formula & symmetry & system & method & result \\
\hline
GeN8PbSi3Sn & Pm & -2% biaxial strain in the (001) plane & PBE & a 7.825 Å; lattice parameter b 3.066 Å; length of lattice vector c 8.170 Å; theoretical density 5.615 g/cm^3; average nearest-neighbour interatomic distance 1.805 Å; distance from lead to the closest atom in its first coordination shell 2.077 Å \\
As3Ga2In4P3 & Cm & -1.5% biaxial strain in the (001) plane, other dimensions held & optB86b-vdW & directionally averaged hole effective mass (harmonic mean) 0.082 m₀ \\